Calculated properties

When cubic palladium dioxide (PdO2) [Fd-3m] (temperature: 300, carriers: electrons, doping: 19) is calculated with r2SCAN's bands with HSE06's correction to the gap (with spin-orbit coupling), the computed band gap with spin-orbit coupling is 3.20 eV.
In experiments on NaNbO3 (Pbcm), the formation enthalpy is -1315.9 kJ/mol, or -2.7277 eV/atom (298 K). When N-phase sodium niobium oxide is calculated with r2SCANh, the formation energy is -2.8 eV/atom.
When tetragonal Re2Nb8O7 [P4/mmm] is calculated with r2SCAN, the volume is 13 Å³/atom.
When trigonal Sn3MgSe4S2Cl2 [P-3m1] is calculated with r2SCAN+rVV10, the density is 4.65 g/cm³, the energy above competing phases is 14 meV/atom and the cohesive energy is 3.55 eV/atom.
When KNaHF [R3m] is calculated with r2SCAN, the bulk modulus is 28 GPa.
When cristobalite-type boron phosphate [I-4] is calculated with r2SCAN, from the elastic constants, the longitudinal sound speed of a polycrystal is 7.40 km/s, the shear sound speed of a polycrystal is 4.87 km/s and the Debye temperature from the elastic constants is 726 K.
As measured, AgCl (Fm-3m) has a density of 5.55 g/cm³ (chlorargyrite) and a cohesive energy of 533.3 kJ/mol (enthalpy of atomisation at 298.15 K). When B1 silver(I) chloride is calculated with r2SCAN+rVV10, the density is 5.72 g/cm³, the energy above competing phases is -49 meV/atom and the cohesive energy is 2.91 eV/atom.
When tetragonal Mn4CdS5 [I4/m] is calculated with HSE06, the computed least direct gap is 2.68 eV.
When the (001) surface of Y2ScAlN [P4/mmm] is calculated with r2SCAN, the surface energy is 1.4 J/m2.
When rhombohedral IrZr6Sc2 [R-3] is calculated with r2SCAN, the net magnetic moment is 0.0 μB/atom.
When tetragonal BeMgS2 [I-42d] is calculated with G₀W₀@r2SCAN, the computed least direct gap by G0W0 with spin-orbit coupling is 5.10 eV and the computed excess of the least direct gap over the band gap by G0W0 with spin-orbit coupling is 0.00 eV.
When rhombohedral Ga4CdON4 [R3m] is calculated with r2SCANh, the formation energy is -0.8 eV/atom.
When tetragonal NbAcO4 [I41/a] is calculated with r2SCAN, the shear modulus is 36 GPa and the Young's modulus is 97 GPa.
We ran r2SCANh on tetragonal Ga2MgSiAs4 [I-42m] and found that its electronic permittivity is 9.65, its lowest optical vibration at Γ is 85 cm⁻¹ and its highest vibration at Γ, with the longitudinal shift is 405 cm⁻¹.
When cubic magnesium sulphide (MgS) [Fm-3m] (temperature: 300, grain: 20) is calculated with Boltzmann equation in PET-MAD, on a structure that the potential relaxed and DFT didn't, the share of the lattice thermal conductivity that is tunnelling between modes at 300 K by the Boltzmann equation in a learned potential is 1.01 %, the share of the heat-carrying phonons' scattering that is by four-phonon collisions at 300 K by the Boltzmann equation in a learned potential is 20.4 %, the free path beyond which half of the heat is carried at 300 K by the Boltzmann equation in a learned potential is 19.2 nm, the lattice thermal conductivity along a at 300 K by the Boltzmann equation in a learned potential is 17.76 W/(m K), the lattice thermal conductivity along b at 300 K by the Boltzmann equation in a learned potential is 17.76 W/(m K) and the lattice thermal conductivity along c at 300 K by the Boltzmann equation in a learned potential is 17.76 W/(m K).
When cubic Nb12Ge3Sb [Fm-3] is calculated with r2SCAN, the formation energy is -0.3 eV/atom.
We ran HSE06 on tetragonal Be8GeSi2As2Se7 [P-4m2] and found that its computed least direct gap is 1.72 eV.
When monoclinic SrCaO4 [C2/m] (gap: HSE06, wavelength: 589, thickness: 500) is calculated with r2SCAN with independent particles and HSE06's gap, the spread of the onset of absorption between polarisations is 0.23 eV, the absorption coefficient at 589 nm is 0.00 per μm, the limiting solar efficiency of a film 500 nm thick is 0.0 %, the electronic permittivity by independent particles is 3.11 and the Abbe number is 50.7.
We ran r2SCAN+U on rhombohedral NiSnB2O6 [R-3] and found that its formation energy is -2.2 eV/atom.
We ran r2SCAN+rVV10 on rhombohedral TiZrN2 [R-3m] and found that its shear modulus is 171 GPa and its Young's modulus is 425 GPa.
We ran r2SCAN on MoPt2-type Ni2Cr and found that its net magnetic moment is 0.0 μB/atom.
When TaIrGe [F-43m] (temperature: 300) is calculated with r2SCAN, the lattice thermal conductivity in its best direction at 300 K by the Boltzmann equation in r2SCAN is 34.78 W/(m K), the mean lattice thermal conductivity with one isotope of each element at 300 K by the Boltzmann equation in r2SCAN is 36.25 W/(m K), the share of the heat-carrying phonons' scattering that is by four-phonon collisions at 300 K by the Boltzmann equation in r2SCAN is 4.3 %, the free path beyond which half of the heat is carried at 300 K by the Boltzmann equation in r2SCAN is 81.6 nm, the lattice thermal conductivity along a at 300 K by the Boltzmann equation in r2SCAN is 34.78 W/(m K) and the lattice thermal conductivity along b at 300 K by the Boltzmann equation in r2SCAN is 34.78 W/(m K).
When CaDy3Ni6P6O2 [P4mm] is calculated with Meep, on r2SCAN, the wire-grid extinction ratio at 193 nm is 27.8 dB and the wire-grid transmittance at 193 nm is 28 %.
We ran isotropic Eliashberg theory in r2SCAN on monoclinic V4TiC4 [C2/m] (spin-orbit: if heavy) and found that its superconducting temperature by isotropic Eliashberg theory in r2SCAN, with any correction for spin-orbit coupling is 0.0 K.